## LaCd(110) (Pm-3m) on Dy₂O₃(110) (Ia-3)
r2SCAN+rVV10 results
remark: this method failed a lab check: work of separation
work of separation: 2.02 J m-2

## P21/m MoTe2(001) on F-43m GaAs(110)
r2SCAN+rVV10 results
remark: this method failed a lab check: work of separation
work of separation: 0.23 J m-2